| compound | space group | functional | result | measured |
|---|---|---|---|---|
| NaFe3Al6Si6O21(BO3)3F | R3m | r²SCAN+U shifted to the HSE06 gap | ordinary index no at 589 nm (E ⊥ c) 1.73; index of refraction for c-polarized light (589 nm) 1.65 | refractive index = 1.735 (buergerite (tourmaline), at 589 nm, in the basal plane), refractive index = 1.655 (buergerite, at 589 nm, along c) |
| Cs2ZnPb | Cmcm | r²SCAN | m*_DOS (electrons) 0.19 mₑ; 300 K effective density of conduction-band states NC 2.1e+18 cm^-3; E_CB2 − E_CB1 0.10 eV; hole effective mass mh* 1.4 mₑ; mdh* 1.6 mₑ; Nv at 300 K 5.3e+19 cm^-3 | - |
| perovskite LaErO3 | - | r²SCAN | stiffness matrix element C44 70.7 GPa; stiffness matrix element C55 72.1 GPa; stiffness matrix element C66 78.9 GPa | - |
| BaRh2GeAs | No. 107 | r²SCAN | spectral position of the reflectivity minimum 410 nm; reflectivity at the dip 35 % | - |
| Ca2Au3ZnGa4 | No. 115 | r²SCAN | mean atomic volume 19.9 Å^3/atom | - |
| Cr5B2As | No. 140 | r²SCAN | n(As 4p) per atom summed over filled states 3.7; As 4p-band center vs. EF (occupied states) -5.31 eV | - |
| CaAgAu2 | Cmcm | r²SCAN | real permittivity ε′ at 633 nm -16; ε″(633 nm) 11 | - |
| RbThBS4 | P21/m | r²SCAN | Vzz at the Rb nucleus 3.45 ×10²¹ V/m²; (Vxx − Vyy)/Vzz at the Rb site 0.56; modulus of the rubidium nuclear quadrupole coupling e²Qq/h 11.1 MHz; highest Rb NQR frequency 5.85 MHz; Vzz at the Th nucleus -26.2 ×10²¹ V/m²; (Vxx − Vyy)/Vzz at the Th site 0.88 | - |